First-principles data

r²SCAN run on Y2(CN2)3 (C2/m), neutral missing Y atom, Y-rich finished: formation energy = 11.24 eV
r²SCAN run on SrAcAl3O7 (Cmm2), neutral Al vacancy, site 4e at 0 0.14 0.53, Al-rich finished: formation energy = 11.80 eV
r²SCAN run on Zr2V2C3 (C2/m), neutral missing C atom, site 2a at 0 0 0, C-rich finished: formation energy = 2.32 eV
r²SCAN run on fcc Ca (Fm-3m), neutral Ca vacancy, Ca-rich finished: formation energy = 1.29 eV
r²SCAN run on V5Ge3 (I4/mcm), neutral Ge vacancy, site 4a at 0 0 0.25, Ge-rich finished: formation energy = 1.69 eV
r²SCAN run on Y2WO6 (P2/c), neutral missing W atom, W-rich finished: formation energy = 14.23 eV
r²SCAN run on weberite-type Y3TaO7 (C2221), neutral missing O atom, site 4b at 0 0.43 0.25, O-rich finished: formation energy = 6.29 eV
r²SCAN+U run on KUO3 (Pm-3m), neutral K vacancy, K-rich finished: formation energy = 3.25 eV
r²SCAN run on cubic LaAlO3, neutral missing O atom, O-rich finished: formation energy = 6.65 eV
r²SCAN run on AgAlO2 (P63/mmc), neutral O vacancy, O-rich finished: formation energy = 5.04 eV
r²SCAN run on monoclinic Ga2S3 (Cc), neutral S vacancy, site 4a at 0.2 0.09 0.63, S-rich finished: formation energy = 1.66 eV
r²SCAN+rVV10 run on ordered Cd0.875Zn0.125Te (F-43m), neutral missing Zn atom, Zn-rich finished: formation energy = 2.63 eV
r²SCAN+U run on A-site-ordered perovskite BaLaCo2O6 (P4/mmm), neutral missing O atom, site 1d at 0.5 0.5 0.5, O-rich finished: formation energy = -0.01 eV
r²SCAN run on Zr5Al3C (P63/mcm), neutral missing Al atom, Al-rich finished: formation energy = 2.38 eV
r²SCAN run on SrZnPF (P4/nmm), neutral missing Sr atom, Sr-rich finished: formation energy = 5.49 eV
r²SCAN+rVV10 run on Cs3Re3S4I4 (Fm-3m), neutral missing Re atom, Re-rich finished: formation energy = 4.31 eV
r²SCAN run on SrTa4O11 (P6322), neutral Sr vacancy, Sr-rich finished: formation energy = 11.41 eV
r²SCAN run on CaZrO3 (R3c), neutral missing O atom, O-rich finished: formation energy = 7.09 eV
r²SCAN run on CuInCr4Se8 (F-43m), neutral Se vacancy, site 16e at 0.39 0.39 0.39, Se-rich finished: formation energy = 2.23 eV
r²SCAN run on Cu2FeGeSe4 (I-42m), neutral missing Se atom, Se-rich finished: formation energy = 2.47 eV
r²SCAN+rVV10 run on ZrTe3 (P21/m), neutral missing Zr atom, Zr-rich finished: formation energy = 4.95 eV
r²SCAN run on Na2CuGaF7 (C2/c), neutral Ga vacancy, site 4e at 0 0.75 0.25, Ga-rich (remark: ends as Na on Ga's site beside a vacancy of Na) finished: formation energy = 7.51 eV
r²SCAN run on In2O3 (Pbcn), neutral In vacancy, In-rich finished: formation energy = 8.45 eV
r²SCAN+rVV10 run on MgCdTe2 (R3m), neutral Mg vacancy, Mg-rich finished: formation energy = 4.25 eV
r²SCAN+rVV10 run on ordered AlSb0.25As0.75 (P-43m), neutral missing As atom, As-rich finished: formation energy = 4.06 eV
r²SCAN+rVV10 run on LaCuSb2 (P4/nmm), neutral missing Sb atom, site 2b at 0.75 0.25 0.5, Sb-rich finished: formation energy = 1.32 eV
r²SCAN run on SrMg(SO4)2 (R-3), neutral missing Sr atom, Sr-rich finished: formation energy = 11.81 eV
r²SCAN run on TaMo2B2 (P4/mbm), neutral Mo vacancy, Mo-rich finished: formation energy = 2.52 eV
r²SCAN+rVV10 run on Bi3Te2S (P-3m1), neutral Te vacancy, site 2c at 0 0 0.35, Te-rich finished: formation energy = 1.74 eV
r²SCAN+rVV10 run on SrMo2O5(SeO3)2 (P-1), neutral missing Sr atom, Sr-rich finished: formation energy = 12.02 eV
r²SCAN run on CaAl2O(BO3)2 (R-3c), neutral missing O atom, site 6a at 0 0 0.25, O-rich finished: formation energy = 5.91 eV
r²SCAN+U run on Ba2LaTi3O9 (Cmmm), neutral missing Ba atom, Ba-rich finished: formation energy = 3.55 eV